Calculated properties

G0W0@ωB97X-D3(BJ)//ωB97X-D3(BJ) predicts that gaseous Hf(CH2tBu)Cl3 (name: trichloro(neopentyl)hafnium) (remark: not checked against measurements) has a vertical ionization energy from occupied level 1 (counted from the HOMO, degenerate levels as one) of 9.9 eV, a vertical ionization energy from occupied level 2 (counted from the HOMO, degenerate levels as one) of 11.7 eV, a vertical ionization energy from occupied level 3 (counted from the HOMO, degenerate levels as one) of 11.8 eV, a vertical ionization energy from occupied level 4 (counted from the HOMO, degenerate levels as one) of 12.0 eV, a vertical ionization energy from occupied level 5 (counted from the HOMO, degenerate levels as one) of 12.2 eV and a vertical ionization energy from occupied level 6 (counted from the HOMO, degenerate levels as one) of 12.7 eV. G0W0@ωB97X-D3(BJ)//ωB97X-D3(BJ) gives gaseous WF3(NH2) (name: amidotrifluorotungsten) (remark: not checked against measurements) a vertical ionization energy from occupied level 1 (counted from the HOMO, degenerate levels as one) of 8.7 eV, a vertical ionization energy from occupied level 2 (counted from the HOMO, degenerate levels as one) of 11.7 eV, a vertical ionization energy from occupied level 3 (counted from the HOMO, degenerate levels as one) of 14.3 eV, a vertical ionization energy from occupied level 4 (counted from the HOMO, degenerate levels as one) of 14.7 eV, a vertical ionization energy from occupied level 5 (counted from the HOMO, degenerate levels as one) of 15.5 eV and a vertical ionization energy from occupied level 6 (counted from the HOMO, degenerate levels as one) of 15.8 eV. G0W0@ωB97X-D3(BJ)//ωB97X-D3(BJ) predicts that gaseous SiMe3(NEtMe) (name: (ethylmethylamino)trimethylsilane) has a vertical ionization energy from occupied level 1 (counted from the HOMO, degenerate levels as one) of 8.2 eV, a vertical ionization energy from occupied level 2 (counted from the HOMO, degenerate levels as one) of 10.9 eV, a vertical ionization energy from occupied level 3 (counted from the HOMO, degenerate levels as one) of 11.6 eV, a vertical ionization energy from occupied level 4 (counted from the HOMO, degenerate levels as one) of 12.4 eV, a vertical ionization energy from occupied level 5 (counted from the HOMO, degenerate levels as one) of 13.1 eV and a vertical ionization energy from occupied level 6 (counted from the HOMO, degenerate levels as one) of 13.5 eV. G0W0@ωB97X-D3(BJ)//ωB97X-D3(BJ) predicts that gaseous AsH(vinyl) (name: hydrido(vinyl)arsenic) (remark: not checked against measurements) has a vertical ionization energy from occupied level 1 (counted from the HOMO, degenerate levels as one) of 8.3 eV, a vertical ionization energy from occupied level 2 (counted from the HOMO, degenerate levels as one) of 10.2 eV, a vertical ionization energy from occupied level 3 (counted from the HOMO, degenerate levels as one) of 10.5 eV, a vertical ionization energy from occupied level 4 (counted from the HOMO, degenerate levels as one) of 10.7 eV, a vertical ionization energy from occupied level 5 (counted from the HOMO, degenerate levels as one) of 11.3 eV and a vertical ionization energy from occupied level 6 (counted from the HOMO, degenerate levels as one) of 12.2 eV. G0W0@ωB97X-D3(BJ)//ωB97X-D3(BJ) gives gaseous SiMe(NCO) (name: (isocyanato)(methyl)silicon) a vertical ionization energy from occupied level 1 (counted from the HOMO, degenerate levels as one) of 8.9 eV, a vertical ionization energy from occupied level 2 (counted from the HOMO, degenerate levels as one) of 11.7 eV, a vertical ionization energy from occupied level 3 (counted from the HOMO, degenerate levels as one) of 12.1 eV, a vertical ionization energy from occupied level 4 (counted from the HOMO, degenerate levels as one) of 13.4 eV, a vertical ionization energy from occupied level 5 (counted from the HOMO, degenerate levels as one) of 14.6 eV and a vertical ionization energy from occupied level 6 (counted from the HOMO, degenerate levels as one) of 16.1 eV. G0W0@ωB97X-D3(BJ)//ωB97X-D3(BJ) predicts that gaseous MoCl2(CO)2 (name: dicarbonyldichloromolybdenum) (remark: not checked against measurements) has a vertical ionization energy from occupied level 1 (counted from the HOMO, degenerate levels as one) of 8.8 eV, a vertical ionization energy from occupied level 2 (counted from the HOMO, degenerate levels as one) of 9.2 eV, a vertical ionization energy from occupied level 3 (counted from the HOMO, degenerate levels as one) of 9.8 eV, a vertical ionization energy from occupied level 4 (counted from the HOMO, degenerate levels as one) of 11.8 eV, a vertical ionization energy from occupied level 5 (counted from the HOMO, degenerate levels as one) of 12.0 eV and a vertical ionization energy from occupied level 6 (counted from the HOMO, degenerate levels as one) of 12.3 eV. G0W0@ωB97X-D3(BJ)//ωB97X-D3(BJ) predicts that gaseous Co(MeCp)(CO)2 (name: dicarbonyl(methylcyclopentadienyl)cobalt) (remark: not checked against measurements) has a vertical ionization energy from occupied level 1 (counted from the HOMO, degenerate levels as one) of 7.3 eV, a vertical ionization energy from occupied level 2 (counted from the HOMO, degenerate levels as one) of 7.5 eV, a vertical ionization energy from occupied level 3 (counted from the HOMO, degenerate levels as one) of 8.3 eV, a vertical ionization energy from occupied level 4 (counted from the HOMO, degenerate levels as one) of 9.3 eV, a vertical ionization energy from occupied level 5 (counted from the HOMO, degenerate levels as one) of 9.5 eV and a vertical ionization energy from occupied level 6 (counted from the HOMO, degenerate levels as one) of 9.7 eV. G0W0@ωB97X-D3(BJ)//ωB97X-D3(BJ) predicts that gaseous CdF2 (name: cadmium difluoride) has a vertical ionization energy from occupied level 1 (counted from the HOMO, degenerate levels as one) of 13.2 eV. G0W0@ωB97X-D3(BJ)//ωB97X-D3(BJ) predicts that gaseous CoCl2(NMe3) (name: dichloro(trimethylamine)cobalt) (remark: not checked against measurements) has a vertical ionization energy from occupied level 1 (counted from the HOMO, degenerate levels as one) of 9.7 eV, a vertical ionization energy from occupied level 2 (counted from the HOMO, degenerate levels as one) of 9.9 eV, a vertical ionization energy from occupied level 3 (counted from the HOMO, degenerate levels as one) of 10.2 eV, a vertical ionization energy from occupied level 4 (counted from the HOMO, degenerate levels as one) of 10.4 eV, a vertical ionization energy from occupied level 5 (counted from the HOMO, degenerate levels as one) of 10.5 eV and a vertical ionization energy from occupied level 6 (counted from the HOMO, degenerate levels as one) of 11.0 eV. G0W0@ωB97X-D3(BJ)//ωB97X-D3(BJ) predicts that gaseous SnH2(thf) (name: dihydrido(tetrahydrofuran)tin) has a vertical ionization energy from occupied level 1 (counted from the HOMO, degenerate levels as one) of 7.7 eV. G0W0@ωB97X-D3(BJ)//ωB97X-D3(BJ) gives gaseous AlMeF2 (name: difluoro(methyl)aluminium) a vertical ionization energy from occupied level 1 (counted from the HOMO, degenerate levels as one) of 12.1 eV. G0W0@ωB97X-D3(BJ)//ωB97X-D3(BJ) predicts that gaseous RuCpMe(CO)2 (name: dicarbonyl(cyclopentadienyl)(methyl)ruthenium) (remark: not checked against measurements) has a vertical ionization energy from occupied level 1 (counted from the HOMO, degenerate levels as one) of 8.3 eV, a vertical ionization energy from occupied level 2 (counted from the HOMO, degenerate levels as one) of 8.4 eV, a vertical ionization energy from occupied level 3 (counted from the HOMO, degenerate levels as one) of 9.1 eV, a vertical ionization energy from occupied level 4 (counted from the HOMO, degenerate levels as one) of 9.7 eV, a vertical ionization energy from occupied level 5 (counted from the HOMO, degenerate levels as one) of 10.1 eV and a vertical ionization energy from occupied level 6 (counted from the HOMO, degenerate levels as one) of 10.7 eV. G0W0@ωB97X-D3(BJ)//ωB97X-D3(BJ) predicts that gaseous SbI (name: antimony monoiodide) (remark: not checked against measurements) has a vertical ionization energy from occupied level 1 (counted from the HOMO, degenerate levels as one) of 8.3 eV, a vertical ionization energy from occupied level 2 (counted from the HOMO, degenerate levels as one) of 10.1 eV, a vertical ionization energy from occupied level 3 (counted from the HOMO, degenerate levels as one) of 10.7 eV, a vertical ionization energy from occupied level 4 (counted from the HOMO, degenerate levels as one) of 11.2 eV, a vertical ionization energy from occupied level 5 (counted from the HOMO, degenerate levels as one) of 15.6 eV and a vertical ionization energy from occupied level 6 (counted from the HOMO, degenerate levels as one) of 17.2 eV. G0W0@ωB97X-D3(BJ)//ωB97X-D3(BJ) predicts that gaseous Sb(NHMe)3 (name: tris(methylamido)antimony) has a vertical ionization energy from occupied level 1 (counted from the HOMO, degenerate levels as one) of 8.3 eV. G0W0@ωB97X-D3(BJ)//ωB97X-D3(BJ) gives gaseous Si(nPr)F2 (name: difluoro(propyl)silicon) (remark: not checked against measurements) a vertical ionization energy from occupied level 1 (counted from the HOMO, degenerate levels as one) of 8.9 eV, a vertical ionization energy from occupied level 2 (counted from the HOMO, degenerate levels as one) of 11.9 eV, a vertical ionization energy from occupied level 3 (counted from the HOMO, degenerate levels as one) of 12.4 eV, a vertical ionization energy from occupied level 4 (counted from the HOMO, degenerate levels as one) of 12.8 eV, a vertical ionization energy from occupied level 5 (counted from the HOMO, degenerate levels as one) of 13.6 eV and a vertical ionization energy from occupied level 6 (counted from the HOMO, degenerate levels as one) of 14.6 eV. G0W0@ωB97X-D3(BJ)//ωB97X-D3(BJ) predicts that gaseous BOBr (name: bromooxoboron) has a vertical ionization energy from occupied level 1 (counted from the HOMO, degenerate levels as one) of 12.3 eV, a vertical ionization energy from occupied level 2 (counted from the HOMO, degenerate levels as one) of 14.0 eV, a vertical ionization energy from occupied level 3 (counted from the HOMO, degenerate levels as one) of 15.0 eV and a vertical ionization energy from occupied level 4 (counted from the HOMO, degenerate levels as one) of 16.5 eV. G0W0@ωB97X-D3(BJ)//ωB97X-D3(BJ) predicts that gaseous SiEtCl (name: chloro(ethyl)silicon) has a vertical ionization energy from occupied level 1 (counted from the HOMO, degenerate levels as one) of 8.9 eV, a vertical ionization energy from occupied level 2 (counted from the HOMO, degenerate levels as one) of 11.7 eV, a vertical ionization energy from occupied level 3 (counted from the HOMO, degenerate levels as one) of 12.2 eV, a vertical ionization energy from occupied level 4 (counted from the HOMO, degenerate levels as one) of 13.1 eV, a vertical ionization energy from occupied level 5 (counted from the HOMO, degenerate levels as one) of 13.6 eV and a vertical ionization energy from occupied level 6 (counted from the HOMO, degenerate levels as one) of 14.9 eV. G0W0@ωB97X-D3(BJ)//ωB97X-D3(BJ) gives gaseous Mo(SiH3)F5 (name: pentafluoro(silyl)molybdenum) (remark: not checked against measurements) a vertical ionization energy from occupied level 1 (counted from the HOMO, degenerate levels as one) of 10.8 eV, a vertical ionization energy from occupied level 2 (counted from the HOMO, degenerate levels as one) of 13.5 eV, a vertical ionization energy from occupied level 3 (counted from the HOMO, degenerate levels as one) of 13.7 eV, a vertical ionization energy from occupied level 4 (counted from the HOMO, degenerate levels as one) of 14.2 eV, a vertical ionization energy from occupied level 5 (counted from the HOMO, degenerate levels as one) of 14.8 eV and a vertical ionization energy from occupied level 6 (counted from the HOMO, degenerate levels as one) of 15.2 eV. G0W0@ωB97X-D3(BJ)//ωB97X-D3(BJ) gives gaseous RuHCl3 (name: trichlorohydridoruthenium) (remark: not checked against measurements; a ground state's spin is unsure) a vertical ionization energy from occupied level 1 (counted from the HOMO, degenerate levels as one) of 9.8 eV, a vertical ionization energy from occupied level 2 (counted from the HOMO, degenerate levels as one) of 11.9 eV, a vertical ionization energy from occupied level 3 (counted from the HOMO, degenerate levels as one) of 12.6 eV, a vertical ionization energy from occupied level 4 (counted from the HOMO, degenerate levels as one) of 13.3 eV, a vertical ionization energy from occupied level 5 (counted from the HOMO, degenerate levels as one) of 13.4 eV and a vertical ionization energy from occupied level 6 (counted from the HOMO, degenerate levels as one) of 14.4 eV. G0W0@ωB97X-D3(BJ)//ωB97X-D3(BJ) gives gaseous TiCl4(AsH3) (name: (arsine)tetrachlorotitanium) (remark: not checked against measurements) a vertical ionization energy from occupied level 1 (counted from the HOMO, degenerate levels as one) of 10.2 eV, a vertical ionization energy from occupied level 2 (counted from the HOMO, degenerate levels as one) of 11.2 eV, a vertical ionization energy from occupied level 3 (counted from the HOMO, degenerate levels as one) of 11.6 eV, a vertical ionization energy from occupied level 4 (counted from the HOMO, degenerate levels as one) of 12.4 eV, a vertical ionization energy from occupied level 5 (counted from the HOMO, degenerate levels as one) of 12.8 eV and a vertical ionization energy from occupied level 6 (counted from the HOMO, degenerate levels as one) of 13.1 eV. G0W0@ωB97X-D3(BJ)//ωB97X-D3(BJ) gives gaseous SiH(NH2) (name: amidohydridosilicon) a vertical ionization energy from occupied level 1 (counted from the HOMO, degenerate levels as one) of 8.9 eV, a vertical ionization energy from occupied level 2 (counted from the HOMO, degenerate levels as one) of 11.1 eV, a vertical ionization energy from occupied level 3 (counted from the HOMO, degenerate levels as one) of 13.1 eV, a vertical ionization energy from occupied level 4 (counted from the HOMO, degenerate levels as one) of 17.3 eV and a vertical ionization energy from occupied level 5 (counted from the HOMO, degenerate levels as one) of 17.5 eV. G0W0@ωB97X-D3(BJ)//ωB97X-D3(BJ) predicts that gaseous TiHF3 (name: trifluorohydridotitanium) (remark: not checked against measurements) has a vertical ionization energy from occupied level 1 (counted from the HOMO, degenerate levels as one) of 12.5 eV, a vertical ionization energy from occupied level 2 (counted from the HOMO, degenerate levels as one) of 15.6 eV, a vertical ionization energy from occupied level 3 (counted from the HOMO, degenerate levels as one) of 15.9 eV, a vertical ionization energy from occupied level 4 (counted from the HOMO, degenerate levels as one) of 16.3 eV, a vertical ionization energy from occupied level 5 (counted from the HOMO, degenerate levels as one) of 16.8 eV and a vertical ionization energy from occupied level 6 (counted from the HOMO, degenerate levels as one) of 36.7 eV. G0W0@ωB97X-D3(BJ)//ωB97X-D3(BJ) predicts that gaseous GeHMeCl (name: chlorohydrido(methyl)germanium) (remark: not checked against measurements) has a vertical ionization energy from occupied level 1 (counted from the HOMO, degenerate levels as one) of 8.6 eV, a vertical ionization energy from occupied level 2 (counted from the HOMO, degenerate levels as one) of 11.1 eV, a vertical ionization energy from occupied level 3 (counted from the HOMO, degenerate levels as one) of 11.7 eV, a vertical ionization energy from occupied level 4 (counted from the HOMO, degenerate levels as one) of 12.0 eV, a vertical ionization energy from occupied level 5 (counted from the HOMO, degenerate levels as one) of 12.4 eV and a vertical ionization energy from occupied level 6 (counted from the HOMO, degenerate levels as one) of 12.6 eV. G0W0@ωB97X-D3(BJ)//ωB97X-D3(BJ) predicts that gaseous Zr(SH)3 (name: tris(sulfanyl)zirconium) (remark: not checked against measurements) has a vertical ionization energy from occupied level 1 (counted from the HOMO, degenerate levels as one) of 7.5 eV, a vertical ionization energy from occupied level 2 (counted from the HOMO, degenerate levels as one) of 10.2 eV, a vertical ionization energy from occupied level 3 (counted from the HOMO, degenerate levels as one) of 10.9 eV, a vertical ionization energy from occupied level 4 (counted from the HOMO, degenerate levels as one) of 11.5 eV, a vertical ionization energy from occupied level 5 (counted from the HOMO, degenerate levels as one) of 14.2 eV and a vertical ionization energy from occupied level 6 (counted from the HOMO, degenerate levels as one) of 22.0 eV. G0W0@ωB97X-D3(BJ)//ωB97X-D3(BJ) gives gaseous SnCp (name: (cyclopentadienyl)tin) (remark: not checked against measurements) a vertical ionization energy from occupied level 1 (counted from the HOMO, degenerate levels as one) of 5.9 eV, a vertical ionization energy from occupied level 2 (counted from the HOMO, degenerate levels as one) of 8.7 eV, a vertical ionization energy from occupied level 3 (counted from the HOMO, degenerate levels as one) of 8.9 eV, a vertical ionization energy from occupied level 4 (counted from the HOMO, degenerate levels as one) of 10.7 eV, a vertical ionization energy from occupied level 5 (counted from the HOMO, degenerate levels as one) of 11.3 eV and a vertical ionization energy from occupied level 6 (counted from the HOMO, degenerate levels as one) of 13.0 eV. G0W0@ωB97X-D3(BJ)//ωB97X-D3(BJ) predicts that gaseous XeF4 (name: xenon tetrafluoride) has a vertical ionization energy from occupied level 1 (counted from the HOMO, degenerate levels as one) of 13.2 eV. G0W0@ωB97X-D3(BJ)//ωB97X-D3(BJ) predicts that gaseous TaCl2(NH2) (name: amidodichlorotantalum) (remark: not checked against measurements; a ground state's spin is unsure; spin-contaminated) has a vertical ionization energy from occupied level 1 (counted from the HOMO, degenerate levels as one) of 7.3 eV, a vertical ionization energy from occupied level 2 (counted from the HOMO, degenerate levels as one) of 10.8 eV, a vertical ionization energy from occupied level 3 (counted from the HOMO, degenerate levels as one) of 12.3 eV, a vertical ionization energy from occupied level 4 (counted from the HOMO, degenerate levels as one) of 13.2 eV, a vertical ionization energy from occupied level 5 (counted from the HOMO, degenerate levels as one) of 13.8 eV and a vertical ionization energy from occupied level 6 (counted from the HOMO, degenerate levels as one) of 14.7 eV. G0W0@ωB97X-D3(BJ)//ωB97X-D3(BJ) predicts that gaseous Se(OH)2 (name: dihydroxoselenium) has a vertical ionization energy from occupied level 1 (counted from the HOMO, degenerate levels as one) of 9.2 eV, a vertical ionization energy from occupied level 2 (counted from the HOMO, degenerate levels as one) of 12.1 eV, a vertical ionization energy from occupied level 3 (counted from the HOMO, degenerate levels as one) of 12.2 eV, a vertical ionization energy from occupied level 4 (counted from the HOMO, degenerate levels as one) of 14.3 eV, a vertical ionization energy from occupied level 5 (counted from the HOMO, degenerate levels as one) of 14.7 eV and a vertical ionization energy from occupied level 6 (counted from the HOMO, degenerate levels as one) of 16.2 eV. G0W0@ωB97X-D3(BJ)//ωB97X-D3(BJ) gives gaseous CFBr (name: bromofluoromethylene) a vertical ionization energy from occupied level 1 (counted from the HOMO, degenerate levels as one) of 10.6 eV, a vertical ionization energy from occupied level 2 (counted from the HOMO, degenerate levels as one) of 11.9 eV, a vertical ionization energy from occupied level 3 (counted from the HOMO, degenerate levels as one) of 12.0 eV, a vertical ionization energy from occupied level 4 (counted from the HOMO, degenerate levels as one) of 16.5 eV and a vertical ionization energy from occupied level 5 (counted from the HOMO, degenerate levels as one) of 18.5 eV. G0W0@ωB97X-D3(BJ)//ωB97X-D3(BJ) predicts that gaseous AlCl2(PH3) (name: dichloro(phosphine)aluminium) (remark: not checked against measurements) has a vertical ionization energy from occupied level 1 (counted from the HOMO, degenerate levels as one) of 7.7 eV, a vertical ionization energy from occupied level 2 (counted from the HOMO, degenerate levels as one) of 11.1 eV, a vertical ionization energy from occupied level 3 (counted from the HOMO, degenerate levels as one) of 11.4 eV, a vertical ionization energy from occupied level 4 (counted from the HOMO, degenerate levels as one) of 11.9 eV, a vertical ionization energy from occupied level 5 (counted from the HOMO, degenerate levels as one) of 12.7 eV and a vertical ionization energy from occupied level 6 (counted from the HOMO, degenerate levels as one) of 12.8 eV. G0W0@ωB97X-D3(BJ)//ωB97X-D3(BJ) predicts that gaseous BF3(NCMe) (name: (acetonitrile)trifluoroboron) has a vertical ionization energy from occupied level 1 (counted from the HOMO, degenerate levels as one) of 13.8 eV, a vertical ionization energy from occupied level 2 (counted from the HOMO, degenerate levels as one) of 14.0 eV, a vertical ionization energy from occupied level 3 (counted from the HOMO, degenerate levels as one) of 14.4 eV, a vertical ionization energy from occupied level 4 (counted from the HOMO, degenerate levels as one) of 14.8 eV, a vertical ionization energy from occupied level 5 (counted from the HOMO, degenerate levels as one) of 15.0 eV and a vertical ionization energy from occupied level 6 (counted from the HOMO, degenerate levels as one) of 17.6 eV. G0W0@ωB97X-D3(BJ)//ωB97X-D3(BJ) predicts that gaseous MoCl4(PMe3) (name: tetrachloro(trimethylphosphine)molybdenum) (remark: not checked against measurements) has a vertical ionization energy from occupied level 1 (counted from the HOMO, degenerate levels as one) of 8.5 eV, a vertical ionization energy from occupied level 2 (counted from the HOMO, degenerate levels as one) of 9.7 eV, a vertical ionization energy from occupied level 3 (counted from the HOMO, degenerate levels as one) of 10.3 eV, a vertical ionization energy from occupied level 4 (counted from the HOMO, degenerate levels as one) of 10.7 eV, a vertical ionization energy from occupied level 5 (counted from the HOMO, degenerate levels as one) of 11.5 eV and a vertical ionization energy from occupied level 6 (counted from the HOMO, degenerate levels as one) of 12.1 eV.